Simulation summary

graphite (C) in P6<sub>3</sub>/mmc; rVV10; calculated density: 2.239 g/cc; nearest-neighbor distance averaged over all atoms: 1.426 Å; cell parameter a: 2.470 Å; c-axis length: 6.743 Å; minimum C–neighbor distance d<sub>min</sub>: 1.426 Å [experiment: density = 2.25 g/cm³ (hexagonal, 293 K), a = 2.461, c = 6.697 Å (graphite)]
Ag<sub>2</sub>CdLi in Fm-3m, on the lattice of ScAg2Cd; WC; DOS within ~0.2 eV of E<sub>F</sub>: 0.324 states/eV per atom; mean carrier speed at the Fermi energy: 11.21 10⁵ m/s